Q: What does PET-MAD-S 1.6+D3(BJ) (machine-learned potential) give for CsMg2Cd2As3 in Pmmm?
A: The Hill-averaged shear modulus GH is 21.87 GPa, the Hill-averaged Young's modulus is 53.56 GPa, the energy per atom referenced to the P-4m2 structure is -1.34 meV per atom, the Poisson's ratio (Voigt–Reuss–Hill average) is 0.225, the longitudinal sound speed in the polycrystalline material is 3.532 km/s and the transverse sound velocity vt of the polycrystalline aggregate is 2.105 km/s.

Task: estimate the PBEsol result for Pd2Cu5 in C2/c.
Answer: average DOS within approximately ±0.4 eV of the Fermi level 0.338 states/eV per atom

Q: What does r2SCAN give for Zr8In4Al3Ga in I4/mmm?
A: The ΔHf is -0.49 eV/atom.

Task: estimate the OFR2 result for CrCo2Ge in P4/mmm.
Answer: average DOS within approximately ±0.2 eV of the Fermi level 0.428 states/eV per atom, average electron speed at the Fermi level 2.769 10⁵ m/s, spin polarisation of the electronic states near the Fermi level 96.50 % and max. atomic spin moment ms 2.196 Bohr magnetons

Q: What does HSE06 give for Sn3GeO8 in Immm (on the lattice of V3GeO8)?
A: The calculated lowest direct bandgap is 4.983 eV.

Q: What does HSE06 give for Ge3SnSe2Te2 in P4mm?
A: The calculated lowest direct bandgap is 0.627 eV.

Task: estimate the PBEsol result for ordered BeS0.5Te0.5 in I-42d (remark: doubtful).
Answer: effective mass of electrons 0.34 m_e

Q: What does SCAN give for FeAuSb4 in P2/m?
A: The average DOS within approximately ±0.2 eV of the Fermi level is 0.425 states/eV per atom.

Q: What does r2SCAN give for Pt2Pd5 in C2/m ((001) in-plane biaxial strain of +2%)?
A: The mean atomic volume is 15.2 A^3/atom.

Q: What does PBEsol give for TiTa4Fe5 in P4/mmm ((001) in-plane biaxial strain of -2.4%)?
A: The max. atomic spin moment ms is 1.030 Bohr magnetons and the mean in-plane stress σ∥ (positive = tensile) is -7.654 GPa.

Task: estimate the SevenNet-0 (machine-learned potential) result for Cd2AlBiO6 in R3.
Answer: ΔHf -1.44 eV/atom

Q: What does r2SCAN give for WMnFeGa in P4_222 (under 15 GPa pressure)?
A: The average DOS within approximately ±0.4 eV of the Fermi level is 0.388 states/eV per atom.

Q: What does PET-OMAD-S (machine-learned potential) give for Zn4GeSb3 in Pm-3m?
A: The second-order elastic constant C11 is 138.3 GPa, the second-order elastic constant C12 is 23.03 GPa and the second-order elastic constant C44 is -7.70 GPa.

Q: What does PBEsol give for V3Fe4 in I4/mmm ((001) in-plane biaxial strain of +1%) (remark: doubtful)?
A: The strain along the (001) plane normal is -0.824 %.

Task: estimate the r²SCAN+rVV10 result for Sc4PtNi2Ga in R-3m.
Answer: ΔHf -0.75 eV/atom

Task: estimate the PBEsol+SOC result for Co3Ni in P6_3/mmc (under 8 GPa pressure).
Answer: magnetic moment 1.35 μB/atom